Fe5Ni4Si3 (space group C2/m); HSE06 (remark: doubtful: it includes the strain energy of another functional's geometry); energy relative to the Imm2 order with 67% unlike pairs: 144.5 meV/atom